{"formula": "single Ru adatom on a single pseudomorphic layer of Zn on Cu(100)", "xc": "RPBE", "remark": "the same calculation in r2SCAN+rVV10 missed its lab check on metal adatoms; the adatom is metastable, as it's lower once it enters or rearranges the surface; the adatom is partly embedded, or the surface buckles under it; functionals disagree on its spin; the added element's arrangement is assumed", "ΔE_ads from the free atom (negative = exothermic) [eV]": -3.993}
{"formula": "single Ru adatom atop a coherently strained W monolayer on Ru(0001)", "xc": "r²SCAN+rVV10", "remark": "this method missed its lab check on metal adatoms; the added element's arrangement is assumed", "ΔE_ads from the free atom (negative = exothermic) [eV]": -6.576}